DFT results

MgZnSe2 [R3m], (11-20) surface, 10.2 Å film by DFT-PBEsol → E$_{vac}$ − E$_{CBM}$ 3.76 eV
wurtzite MgTe(11-20) slab [P6$_{3}$mc], slab thickness = 11.5 Å by DFT-r2SCAN → E$_{vac}$ − E$_{CBM}$ 2.94 eV
Sn$_{3}$GeSe$_{8}$ [P-3m1], 2D form, 2L by r²SCAN+rVV10 → E$_{vac}$ − E$_{CBM}$ 5.66 eV
Bi$_{2}$SbAsSeTe$_{5}$ [Pm], 2D form, 2L by HSE06@PBE (remark: doubtful) → E$_{vac}$ − E$_{CBM}$ 4.34 eV
GeSe, Te substituting for Se in a sheet, 1 in 18 by DFT (LDA) → E$_{vac}$ − E$_{CBM}$ 3.71 eV
MgZnSSe(11-20) slab [R3m], slab thickness = 4.0 Å by DFT-PBE → E$_{vac}$ − E$_{CBM}$ 3.33 eV
β-NaFeO2-type ZnGeN$_{2}$(100) slab, slab thickness = 8.3 Å by PBE+D3 → E$_{vac}$ − E$_{CBM}$ 4.11 eV
Ge2S3Se, sheet by PW91 (remark: doubtful) → E$_{vac}$ − E$_{CBM}$ 5.61 eV